amorphous SiO2 with a surface OH density of 4.1 nm⁻², reaction O-H* + GaMe3 → O-GaMe2* + CH4 (first ligand exchange), cell area 1.45 nm² / transition-state theory on HSE06-D3(BJ)//r2SCAN+rVV10 with a CCSD(T) cluster correction (remark: r2SCAN+rVV10 missed its lab check on barriers; one patch of a glass that a learned potential made) / log_10 r for barrier crossing from the gas phase (r in s⁻¹ per unoccupied site, p = 1 Torr, T = 100 °C): 4.2 / log_10 r for barrier crossing from the gas phase (r in s⁻¹ per unoccupied site, p = 1 Torr, T = 200 °C): 3.4 / log_10 r for barrier crossing from the gas phase (r in s⁻¹ per unoccupied site, p = 1 Torr, T = 300 °C): 2.8 / log_10 r for barrier crossing from the gas phase (r in s⁻¹ per unoccupied site, p = 1 Torr, T = 400 °C): 2.5 / base-10 log of the elementary-step rate constant, in s⁻¹, from the adsorbed initial state at 100 °C: 7.1 / base-10 log of the elementary-step rate constant, in s⁻¹, from the adsorbed initial state at 200 °C: 8.3
180°-twisted PtSe2 bilayer with AbC AcB stacking, at 4 GPa vertical pressure, sites listed from the bottom up, capitals for anions / optB86b-vdW (remark: not checked against measurements) / electrostatic potential step Δφ across the slab (vacuum above minus below): 121.6 mV / rigid-layer shear mode frequency: 26.3 cm^-1 / wavenumber of the rigid-layer breathing mode: 45.6 cm^-1 / ⟨φ⟩_top − ⟨φ⟩_bottom (layer averages of the electrostatic potential at the atoms): 104.5 mV
HfB2 (P6/mmm), migration of the ruthenium interstitial / HSE06 on r2SCAN geometries (remark: not checked against measurements; a hybrid on so coarse a k-mesh is unreliable in a metal) / migration barrier within the (001) plane: 2.81 eV
Mo(NH)Br3* decomposition to Mo(NH)Br2* + Br* over Mo/N-terminated β-Mo2N(001) / rev-vdW-DF2 (remark: the program warned about an electronic state) / Mo-Br bond length in the transition state (breaking bond): 3.38 angstrom / magnitude of the imaginary frequency at the transition state in the rigid-slab approximation: 47 cm^-1 / net QTAIM charge on the adsorbate in the transition state: -1.27 e / ZPE correction to the forward barrier: -0.01 eV